the reaction Si2H6* + Br* → SiH3SiH2* + HBr* on Si-terminated tetragonal MoSi2(112) precovered with 6.5 Br per nm², 1.24 nm² cell by r²SCAN+rVV10//rev-vdW-DF2 (remark: the same calculation in rev-vdW-DF2 missed its lab check on clean surfaces' barriers; the surface itself rearranges; the layer rearranges into a higher form than its reference, and a lower one may exist; the layer has a lower arrangement that the search missed; the barrier may be too high, as the path starts above the reactants' lowest state) => reverse Ea relative to isolated adsorbed products 1.14 eV
monoclinic Ga2O3, phosphorus incorporated on the oxygen sublattice (P_O), O site, CN = 3 (Ga), d_avg = 1.87 Å, M = 1 μB (q = +2), 0 μB (q = +1), metastable at q = +2 by DD-r²SCAN (remark: one charge is never the lowest (negative U)) => double donor level (2+/1+) above Ev 1.71 eV, double donor level (2+/1+) below Ec 3.83 eV
cyclo[C(CH3)(SiI2)CHCHCHCH]* → cyclo[C(CH3)(SiI)CHCHCHCH]* + I* on the Sc/Si-terminated ScSi(010) surface (axes c < a < b) by rev-vdW-DF2 (remark: not checked against measurements; a pose with a barely broken bond is lower) => reaction energy at infinite separation of the adsorbed species -0.67 eV
amorphous Al2O3 with 7.2 OH per nm², Ru atom (in a molecule with no bond to the surface; bonded to 10 C) of intact adsorbed RuCp2, coverage 0.90 per nm² by r²SCAN+rVV10 (remark: one small patch, and a learned potential made the glass; the surface is metastable, as it has a lower form) => minimum Ru–C bond length 2.17 Å, largest bonded Ru–C distance 2.19 Å, height along the surface normal, measured from the adsorbate-free slab's topmost heavy atom 1.5 Å
GaAs (F-43m) with B on 3.12% of the Ga sites (6.9×10²⁰ cm⁻³), periodic array of neutral dopants, at the undoped r2SCAN lattice, no spin-orbit coupling by r2SCAN (remark: not checked against measurements) => doping-induced energy shift of the bottom level of the split CB edge manifold -0.108 eV, spectral weight carried by the lowest level arising from the conduction-band-edge splitting 89 %, doping-induced shift of the second-lowest level of the split conduction band edge 0.320 eV, spectral weight carried by the second-lowest level arising from the conduction-band-edge splitting 10 %
[La(SO4)(H2O)8]⁺ dissolved in water, capped square antiprismatic, singlet, ligand bound by 1 sulfuryl O; ligand, in any protonation state: sulfate by B3LYP-D4/C-PCM with no outer waters => largest harmonic wavenumber 3840 cm^-1
rhombohedral ZnInGaO4 (R3m), cobalt incorporated on the indium sublattice (Co_In), ordered model, q = +1, 1 unpaired electron(s), no phonon–free-carrier scattering, 1×10²⁰ cm⁻³ defects, direction-averaged by PBEsol (partly with r²SCAN force constants) + T-matrix and Boltzmann transport (remark: the same calculation in r2SCAN missed its lab check on dopants that give free carriers; leaves out scattering by the defect's spin or reorientation; the change in the bonds probably reaches beyond the atoms calculated; the real, disordered material conducts heat much less well; sensitive to a small gap between the defect's levels) => lattice thermal conductivity κL at 300 K in the mass-only approximation for defect scattering 21.9 W/m-K
an α-In2Se3-type monolayer of GaInSe2Te (Se-Ga-Te-In-Se from the bottom), the polar form is the one with its fourfold metal below, uniform polarization reversal at fixed lattice, starting with the fourfold metal below and sixfold above, s is the path length over all atoms by r²SCAN+rVV10 (remark: not checked against measurements; rough, as the gap is nearly or fully closed) => height of the middle anion above the metals' mean at s = 4.59 Å -0.49 Å